{"compound": "Sr2VN3", "space_group": "C2/c, No. 15", "system": "(001) facet, 18.3 Å film", "method": "DFT (r2SCAN)", "EA [eV]": 2.14}
{"compound": "FeCo3Ga2", "space_group": "P4/mmm", "system": "(110) surface, 8.0 Å film", "method": "HSE12s", "theoretical E_gap [eV]": 0.00}
{"compound": "La2RhPdGe4", "space_group": "Amm2, No. 38", "system": "(110) facet, 7.7 Å film", "method": "DFT (r2SCAN)", "E_surf [J m⁻²]": 1.18}
{"compound": "NiAl5", "space_group": "P4/mmm, No. 123", "system": "(110) facet, 5.9 Å film", "method": "hybrid DFT (HSE06)", "remark": "doubtful", "DOS within ~0.2 eV of EF [states/eV per atom]": 0.340}
{"compound": "WNi2Cu", "space_group": "P4/mmm, No. 123", "system": "(110) facet, 3.8 Å film", "method": "DFT (LDA)", "DOS within ~0.2 eV of EF [states/eV per atom]": 1.029}
{"compound": "V2PtSi2", "space_group": "P4/mbm, No. 127", "system": "(100) facet, 6.2 Å film", "method": "DFT (PBEsol)", "vacuum work function [eV]": 4.18}
{"compound": "Pb2Sn4S3Se3", "space_group": "P-3m1, No. 164", "method": "MACE-MPA-0 (machine-learned potential)", "lowest zone-center optical phonon frequency (negative if imaginary) [1/cm]": 12.38}
{"compound": "Sc2S", "space_group": "P4/nmm, No. 129", "system": "(101) facet, 10.1 Å film", "method": "hybrid DFT (HSE06)", "DOS within ~0.2 eV of EF [states/eV per atom]": 0.648}
{"compound": "Hf4CuP", "space_group": "P4/mcc, No. 124", "system": "substitutional palladium impurity at the copper site (Pd_Cu), 1 in 4", "method": "DFT (PBEsol)", "substitution energy E_sub [eV]": -1.01}
{"compound": "FeNi6", "space_group": "R-3, No. 148", "system": "(10-11) facet, 8.2 Å film", "method": "DFT (r2SCAN)", "DOS within ~0.2 eV of EF [states/eV per atom]": 1.055, "spin polarization P close to the Fermi level [%]": -67.57, "maximum spin magnetic moment on a single atom [μB]": 3.161}
{"compound": "Ba3Fe2ZnO9", "space_group": "P-3m1, No. 164", "method": "DFT (PBEsol)", "E_f [eV per atom]": -1.92}
{"compound": "Ag2InGa2Sn3", "space_group": "C222, No. 21", "method": "AM05", "DOS within ~0.4 eV of EF [states/eV per atom]": 0.397}